First-principles data

We ran DFT-r2SCAN on Zn$_3$Ga$_5$ (space group R-3m) and found that its closest Ga–Ga contact distance is 2.68 Å and its Zn–Ga nearest-neighbor distance is 2.68 Å. We ran DFT-r2SCAN on FePdAl$_2$ (space group P4/mmm) and found that its Fe–Al nearest-neighbor distance is 2.48 Å and its Pd–Al nearest-neighbor distance is 2.66 Å. When Li$_3$Ho$_2$YTe$_6$ (space group C2/m) is calculated with r2SCAN+rVV10, the Li–Te nearest-neighbor distance is 3.01 Å, the Ho–Te nearest-neighbor distance is 3.05 Å and the Y–Te nearest-neighbor distance is 3.07 Å. When CaScH$_5$ (space group C2/c) is calculated with DFT-r2SCAN, the Sc–H nearest-neighbor distance is 1.99 Å and the Ca–H nearest-neighbor distance is 2.31 Å. When KNpTaO$_6$ (space group Imma) is calculated with DFT-r2SCAN, the Ta–O nearest-neighbor distance is 1.95 Å, the Np–O nearest-neighbor distance is 2.04 Å and the K–O nearest-neighbor distance is 2.88 Å. When CaLaCu$_2$ (space group P6$_3$/mmc) is calculated with DFT-r2SCAN, the closest Cu–Cu contact distance is 2.46 Å, the La–Cu nearest-neighbor distance is 3.03 Å and the Ca–Cu nearest-neighbor distance is 3.05 Å. When Rh$_6$SnSb (space group Fm-3m) is calculated with DFT-r2SCAN, the closest Rh–Rh contact distance is 2.78 Å, the Rh–Sb nearest-neighbor distance is 2.78 Å and the Rh–Sn nearest-neighbor distance is 2.78 Å. When Ti$_3$Ge (space group Cmcm) is calculated with DFT-r2SCAN, the closest Ti–Ti contact distance is 2.71 Å and the Ti–Ge nearest-neighbor distance is 2.72 Å. We ran r2SCAN+rVV10 on Na$_2$CeGeTe$_4$ (space group P2/m) and found that its Ge–Te nearest-neighbor distance is 3.00 Å, its Ce–Te nearest-neighbor distance is 3.04 Å and its Na–Te nearest-neighbor distance is 3.19 Å. When VCuAu (space group P4/nmm) is calculated with DFT-r2SCAN, the closest Cu–Cu contact distance is 2.49 Å, the closest Au–Au contact distance is 2.71 Å and the closest V–V contact distance is 2.71 Å. When MgMn$_2$WO$_6$ (space group P2$_1$/c) is calculated with r2SCAN+U, the W–O nearest-neighbor distance is 1.91 Å, the Mg–O nearest-neighbor distance is 2.04 Å and the Mn–O nearest-neighbor distance is 2.12 Å. When Gd$_2$Co$_2$Br (space group P-6m2) is calculated with DFT-r2SCAN, the closest Co–Co contact distance is 2.28 Å, the Gd–Co nearest-neighbor distance is 2.92 Å and the Gd–Br nearest-neighbor distance is 3.25 Å.